DFT results

At the r2SCAN+rVV10 level, bis(N,N'-diisopropylacetamidinato)manganese adsorbed on bare Cu(111) (undissociated, 0.67 molecules/nm²) (remark: partly dissociated, with a bond stretched by over 18%) shows a shortest Mn-Cu bond length between adsorbate and surface of 2.58 Å, a shortest N-Cu bond length between adsorbate and surface of 2.08 Å, a largest Δr(Mn–N) upon adsorption of 1.189 Å, a largest Δr(C–N) upon adsorption of 0.067 Å and a largest C-C bond length change upon adsorption of 0.011 Å.